Within DFT-r2SCAN, orthorhombic ScCdCsTe3 in Cmcm is found to have a crystallographic density Dx of 5.14 g/cc, a signed distance to the hull of all other phases (positive above) of 9 meV per atom and a cohesion energy of 3.27 eV/atom.